Computed values

Formula & System & Functional & Energy relative to the unstrained cell [meV/atom] & Uniaxial stress, positive in tension [GPa] \\
\hline
trirutile-type Bi$_{2}$MgO$_{6}$ & uniaxially strained by +1% along [001] & r2SCAN & 0.878 & 2.179 \\